First-principles data

According to DD-PBE0 on HSE06 geometries, the oxygen self-interstitial in hexagonal La2O3 (charge -1, spin 1/2, about C2h symmetry, nucleus: O with 6 O at 2.45 to 2.63 Å and 6 La at 2.65 to 2.69 Å, part of the defect and with the most spin) (remark: this charge is never the stable one) has a ¹⁷O isotropic hyperfine coupling constant of -37.7 MHz, a uniaxial hyperfine constant b of the oxygen-17 nucleus (A∥ = a + 2b) of -115 MHz, a ¹⁷O quadrupolar coupling constant C_Q of -13.9 MHz and a spin density integrated over the atom's Voronoi cell of 0.759 electrons. According to HISS, O vacancy in amorphous In–Ga–Zn–O with a cation ratio In:Ga:Zn of 3:1:1 (sample #1, 168 atoms) (remark: a learned potential made the glass; not checked against measurements) has a (+2/0) charge transition level below the conduction band minimum, between the most stable site of each charge state of -0.12 eV. According to TASK, near-interface N vacancy in Si4O5N2/Si(001) (at a depth of 1.7 Å in amorphous Si4O5N2 from interface 1, 3-fold coordinated by Si) (remark: one site in one model; shallow levels aren't counted) has a thermodynamically stable charge state with the Fermi level at the Si valence band maximum of 1 e and an equilibrium charge state at E_F = E_C in Si of -1 e. At the DFT-LDA level, monoclinic (P21/c) HfO2 with W on 6.25% of the cation sites and compensating vacancies on 3.12% of the cation sites (stress-free, one quasi-random Hf29W2O64 cell) (remark: not checked against measurements) shows a total energy difference with respect to the polar Pca2_1 polymorph of -51.2 meV per formula unit. At the DFT (r2SCAN) level, hydrogen interstitial defect in a-Ga-Zn-O, Ga/Zn = 1/2 (q = -1, hydroxyl site: O coordinated by Zn (1.89 Å), Zn (2.13 Å), next O 2.49 Å away from H) (remark: a learned potential made the glass; this method's wavenumbers just missed their lab check) shows a harmonic ν(O-H) of 3617 cm^-1, a r(O–H) of 0.967 Å and a Bader charge of H of 0.52 e. At the HSE06 (partly with r2SCAN force constants) + T-matrix and Boltzmann transport level, a substitutional zinc impurity at the carbon site in 4H-SiC (polytype 4H, site C_h, q = -1, unpaired electrons: 1, N_def = 1E20 cm^-3, carrier scattering excluded, direction-averaged) (remark: the same calculation in r2SCAN missed its lab check on dopants that give free carriers; the defect's scattering is probably a little low; leaves out scattering by the defect's spin or reorientation; rough, as its electronic state depends on the k-points) shows a lattice thermal conductivity κ_L at 300 K for a boundary mean free path of 20 nm of 21.8 W m-1 K-1, a lattice thermal conductivity κ_L at 300 K for a boundary mean free path of 100 nm of 39.6 W m-1 K-1 and a lattice thermal conductivity κ_L at 300 K for a boundary mean free path of 1000 nm of 55.7 W m-1 K-1. According to r2SCAN+rVV10, Ce-doped polar orthorhombic HfO2 (Pca2₁) with Ce on 6.25% of cation sites ((111) film, biaxial strain ε = 0%, one quasi-random cation arrangement in a Hf30Ce2O64 cell) has an average AIM (Bader) charge of Ce of 2.41 e, an average AIM (Bader) charge of Hf of 2.73 e and an average AIM (Bader) charge of O of -1.36 e. According to HSE06 on r2SCAN geometries, a Zn atom (bonded to 4 O; 3.06 Å from the defect) (the lower in coupling of 2 such) at an O vacancy holding one H (charge -1; as H on metal; the missing O was bonded to 2 Ga and 1 Zn; nearest metals Ga at 1.4 Å, Zn at 1.5 Å, Ga at 2.1 Å, Zn at 3.1 Å and Ga at 3.3 Å) in amorphous Ga-Zn oxide (Ga:Zn = 2:1) (remark: such values missed their lab check; a learned potential made the glass; metals trap two of the electrons, and in HSE06 such forms are almost never as stable as charge +1) has a C_Q (e²qQ/h) of ⁶⁷Zn of -17.7 MHz. According to r2SCAN-D4/SMD//B3LYP-D4, the aqueous oxidation of the Si-Si bond of SiH(GeH3)(SiH3)-SiH3 (a cluster model of SiGe) by HO2⁻ (extra explicit H2O: 3, etchant: 1 mol/L, reaction type: multistep oxidation) (remark: this method missed its lab check; the change with temperature is unreliable) has a log10 of the pseudo-first-order Eyring rate constant per bond in s⁻¹ at 80 °C and 1 mol/L etchant of 6.3. At the B2GP-PLYP-D3(BJ)//ωB97X-D3(BJ) level, the gas-phase dissociative ionization e⁻ + Si(OH)3(OEt) → Si(OH)2(OEt)⁺ + OH + 2 e⁻ (remark: not checked against measurements) shows a thermochemical threshold E_th(0 K) of 12.13 eV. According to r2SCAN+rVV10//rev-vdW-DF2, the surface reaction WF6(ads) + SiI3(ads) → WF5(ads) + SiFI3(ads) on Si-terminated tetragonal WSi2(112) (remark: the same calculation in rev-vdW-DF2 missed its lab check; DFT didn't follow the whole path; further bonds break past the saddle) has an activation barrier from reactants adsorbed at infinite separation of 1.24 eV. According to a collision-limit estimate on PBE0-D3(BJ) with Lindemann falloff, the gas-phase reaction SiBr2I2 → SiBr2I + I (remark: not checked against measurements) has a log10 of the upper limit to the rate constant in s⁻¹ at 300 °C in 100 Pa of N2 of -9.3. At the ωB97X-D3(BJ) level, the bimolecular gas-phase abstraction step H + RhF6 → RhF5 + HF shows a first reactant's reacting Rh–F bond length of 1.81 Å, a Mayer bond order of the reacting Rh-F bond in the first reactant of 0.90 and a Rh partial charge in the first reactant (Hirshfeld scheme) of 1.05 e. At the r2SCAN with semicore states level, an O atom (bonded to 3 Ga at 1.84 to 1.92 Å) in low-density a-InGaZnO4 (ρ = 4.75 g/cm³) (pristine, quenched model 7) (remark: such values missed their lab check; a learned potential made the glass) shows a C_Q(¹⁷O) of 5.67 MHz. According to r2SCAN on r2SCAN+rVV10 geometries, intact adsorbed RuO4 on O(2×2)/Ru(0001) surface with hcp-site O at 1/4 ML coverage (adsorbate coverage of 0.99 per nm²) (remark: partly dissociated, with a bond stretched by over 18%; at best metastable, as a reacted form is lower) has a Φ (with adsorbate) of 5.65 eV. According to rev-vdW-DF2//r2SCAN+rVV10, a neutral P atom on Ge's site in clean Ge(111)-2×2 with adatoms (1.66 nm² cell) (remark: r2SCAN+rVV10 missed its lab check) has a segregation energy from the sixth atomic layer to an adatom's place (negative if favourable) of 0.11 eV, a segregation energy from the sixth atomic layer to the top atomic layer (a site that bears an adatom) (negative if favourable) of -0.40 eV, a segregation energy from the sixth atomic layer to the top atomic layer (a threefold site) (negative if favourable) of -0.66 eV, an E(layer 2) − E(layer 6) of -0.62 eV and a segregation energy from the sixth atomic layer to the third atomic layer, negative if favourable of -0.29 eV. According to DD-PBE0 on HSE06 geometries, Li on Ga's site in wurtzite GaN in P63mc (charge +1, spin 3/2, about Cs symmetry, nucleus: Ga with 4 N at 1.93 to 1.96 Å, 1.96 Å from the atom with the most spin, mean of 2 alike) (remark: a lower, rearranged state exists; the ground state is unsure) has a C_Q(⁶⁹Ga) of 13.4 MHz and a spin density integrated over the atom's Voronoi cell of -0.005 electrons. At the r2SCAN+rVV10 level, a free-standing (110) film of 8 cation layers cut from monoclinic (P21/c) HfO2 (at -3% biaxial strain, bare) (remark: not checked against measurements) shows a surface energy γ (mean of both faces, relative to the equally strained crystal) of 2.08 J/m^2, an energy with respect to strain-free monoclinic bulk (P21/c) of 652.0 meV per cation, an E_bulk(parent crystal, same strain) − E_bulk(monoclinic P21/c, unstrained) of 72.4 meV per cation and an absolute difference in E_vac between the top and bottom surfaces of 0.00 eV. At the ωB97M-V//ωB97X-D3(BJ) level, gaseous SnCl3(OMe) (name: trichloro(methoxo)tin) shows an O 2p character of the vertically ionized orbital of 75 %, a H 1s character of the vertically ionized orbital of 13 %, a C 2p character of the vertically ionized orbital of 6 %, a Cl 3p character of the vertically ionized orbital of 4 % and a r.m.s. radius of the orbital that loses an electron on vertical ionisation of 1.4 Å. At the rev-vdW-DF2 level, HCN(a) → CN(a) + H(a) on NiSi(111)-Ni/Si (remark: this method missed its lab check) shows an intrinsic activation energy of the surface step, from the adsorbed reactant of 1.37 eV and an apparent activation energy relative to the gas-phase reactant of -0.76 eV. According to r2SCAN+rVV10, the reaction Si-CH3 + HF → Si-F + CH4 of one molecule with one Si-CH3 bond in organosilica glass (SiCOH) with Si:CH3 = 3:1 (model composition Si30C10O55H30) (attack at the Si of one SiO3C1 unit, 1.83 Å bond taken as typical, leaving C attached to 3 H and 1 Si at 110°, 110° and 112° to this bond) (remark: not checked against measurements; the glass is a bond-switching model) has a relative energy ΔE of the reactant complex (free gas + empty glass = 0) of -0.45 eV. According to harmonic transition-state theory on optB88-vdW//rev-vdW-DF2, RhCl(CO)(a) → Rh(CO)(a) + Cl(a) on RhAl(110)-Al/Rh (remark: the same calculation in rev-vdW-DF2 missed its lab check on barriers) has a log10(k_1/s⁻¹), forward step, T = 200 °C of 6.7, a log10(k_1/s⁻¹), forward step, T = 300 °C of 7.8, a log10(k_1/s⁻¹), forward step, T = 400 °C of 8.5 and a log₁₀(k_−1/s⁻¹), reverse step, per site with θ = 1 for each reacting adsorbate, T = 300 °C of 9.9. At the DFT (r2SCAN) level, the hcp Ru(0001) / 7.3 F atoms per nm² / CsCl-type NiAl(110) junction (listed from the bottom up, matched at 13:7 surface cells, strained by up to 1.1%, close-packed rows parallel) (remark: an idealized interface; a lower structure may exist) shows a q_Bader(F), interlayer average of -0.97 e, a shortest fluorine-aluminum distance of 1.77 Å, a shortest fluorine-nickel distance of 2.87 Å and a shortest fluorine-ruthenium distance of 3.16 Å. According to hybrid DFT (HSE06), an O vacancy near the interface of HfO2/SiO2 on the Si(110) substrate (first SiO2/a-HfO2 interface (no. 2), 4.8 Å inside the HfO2, site coordination 3 Hf) (remark: one site in one model; one charge is only metastable; this method missed its lab check; includes rebonding) has an energy level above the valence band of silicon for a vertical change of charge state from 0 to +1 of 0.34 eV, a reorganization energy in the final charge state, q = 0 → +1 of 0.90 eV and a total mass-weighted displacement, +1/0 of 11.6 amu^½ Å.